First-principles data

crystal & space group & functional & centroid of the occupied Br 4p PDOS (E$_{VBM}$ = 0) [eV] \\
\hline
KMgUBr$_{6}$ & P$\bar{3}$1c & r²SCAN+U & -3.34 \\